Simulation summary

Ir₄Zr₇Y₃ in C2/m by r2SCAN meta-GGA → avg. Bader charge (Y) 1.57 e, avg. Bader charge (Zr) 0.96 e, avg. Bader charge (Ir) -2.87 e